First-principles data

1. Pt8Ru [I4/mmm, no. 139]: HISS density of states within about 0.4 eV of the Fermi level 0.890 states/eV per atom
2. HfN4NbZr2 [P2/m, no. 10], C replacing N (C_N) (next to 2 Hf, 1 Nb and 3 Zr), on 1 of 16 sublattice sites: HSE06 density of states within about 0.4 eV of the Fermi level 0.300 states/eV per atom
3. Mg14SbSi [P-6m2, no. 187], neutral N at an interstitial site (N_i), 32 atoms/cell: r²SCAN+rVV10 density of states within about 0.4 eV of the Fermi level 0.337 states/eV per atom
4. P2SiZr [P1, no. 1]: r2SCAN density of states within about 0.4 eV of the Fermi level 0.075 states/eV per atom
5. Nb3WMo4 [P4/mmm], Ta substituting for Mo (8-fold site), 6.25% Ta: HSE06 density of states within about 0.4 eV of the Fermi level 0.497 states/eV per atom
6. CrMoN4Ti2 [P3m1, no. 156]: mBEEF density of states within about 0.4 eV of the Fermi level 0.587 states/eV per atom
7. IrLa4PdTe2 [P2/m, no. 10], neutral antisite Te on the Ir sublattice (Te_Ir), 32 atoms/cell: r²SCAN+SOC density of states within about 0.4 eV of the Fermi level 0.643 states/eV per atom
8. Pd7Te [Fm-3m]: HSE06 density of states within about 0.4 eV of the Fermi level 0.918 states/eV per atom
9. CdGdPd [P-62m, no. 189], Y replacing Gd (Y_Gd), doped with 16.7% yttrium: HSE06 density of states within about 0.4 eV of the Fermi level 0.566 states/eV per atom, spin polarisation near the Fermi level 10.42 %, net spin moment of the cell 37.71 μB, largest spin moment on one atom 7.227 μB
10. BaBi4In [F-43m, no. 216]: vdW-DF-cx density of states within about 0.4 eV of the Fermi level 0.484 states/eV per atom
11. La2Pt4NiGa3 [P-4m2], neutral Ni-on-Pt antisite (site 3 of 3), 30-atom cell: HSE06 density of states within about 0.4 eV of the Fermi level 0.425 states/eV per atom
12. Fe2P2U [I4/mmm, no. 139]: PBEsol density of states within about 0.4 eV of the Fermi level 1.480 states/eV per atom, spin polarisation near the Fermi level 9.99 %, largest spin moment on one atom 0.275 μB